DFT results

When Ca2Sn3GeP4 (space group R-3m) is calculated with r²SCAN, the incompressibility is 45 GPa.
When SrSnF6 (space group R-3) is calculated with DD-RSH-CAM with spin-orbit coupling, the computed excess of the smallest direct bandgap over the fundamental bandgap at the DD-RSH-CAM level is 0.04 eV.